We ran r2SCAN+rVV10 on Rb3AlC8Cl6 (space group P1) and found that its volume is 22 Å³/atom.

We ran r2SCAN+rVV10 on Ni(NH3)2I2 (space group C2/m) and found that its volume is 14 Å³/atom.

When CsGaSe2 (space group I-4) is calculated with GGA-PBE, the volume is 33 Å³/atom.

When CsKPtP2 (space group Pc) is calculated with r2SCAN meta-GGA, the volume is 37 Å³/atom.